First-principles data

r2SCAN meta-GGA run on HfTiN2 [P63/mmc], (11-20) surface, 7.7 Å film finished: average nearest-neighbour interatomic distance = 2.079 Å, slab thickness d between the centres of the outermost atoms = 6.194 Å, minimum atomic pair distance r_min = 1.959 Å
r2SCAN meta-GGA run on tetragonal Hf4IrAs [P4/mcc], (101)-oriented surface, thickness t = 8.4 Å finished: average nearest-neighbour interatomic distance = 2.670 Å, slab thickness d between the centres of the outermost atoms = 6.941 Å, minimum atomic pair distance r_min = 2.566 Å
r2SCAN meta-GGA run on tetragonal Mg8La [I4/mmm], (110)-oriented surface, thickness t = 6.8 Å finished: average nearest-neighbour interatomic distance = 3.183 Å, slab thickness d between the centres of the outermost atoms = 4.723 Å, minimum atomic pair distance r_min = 3.084 Å
r2SCAN meta-GGA run on tetragonal Sc4FeCo3 [I4/mmm], (100)-oriented surface, thickness t = 6.5 Å finished: average nearest-neighbour interatomic distance = 2.643 Å, slab thickness d between the centres of the outermost atoms = 4.666 Å, minimum atomic pair distance r_min = 2.579 Å